First-principles data

[r²SCAN+rVV10] ZnGa2Te3S (P1), for T = 300 K: cubic anharmonic force as a percentage of the harmonic force at classical thermal displacements = 19, four-phonon percentage of the total scattering rate of heat-carrying phonons = 8, 100 × κ_C/(κ_P + κ_C) = 1
[r²SCAN and r²SCAN+rVV10] RbYbBr3 (Pnma): clamped-ion dielectric permittivity ε(∞) = 3.30, ε_0 − ε_∞ = 3.56, real part of the refractive index = 1.82, birefringence = 0.016, below-gap reflectance = 0.084, α_e = 17.6 Å³ per formula unit